Simulation summary

crystal & case & method & remark & (+1/0) charge transition level above the a-Si3N4 VBM [eV] & (+1/0) charge transition level below the CBM of amorphous Si3N4 [eV] & (+1/0) charge transition level above the a-SiO2 VBM [eV] & (+1/0) charge transition level below the CBM of amorphous SiO2 [eV] \\
\hline
interstitial O near the interface of SiO2 on Si3N4 & 0.5 Å into the amorphous Si3N4 from interface 1, bonded to 2 Si at charge +1, bonded to 2 Si at charge -2 & DFT-HSE06 & one site in one model; the glass itself may hold the carrier; this method missed its lab check & 0.29 & 4.15 & 2.71 & 4.76 \\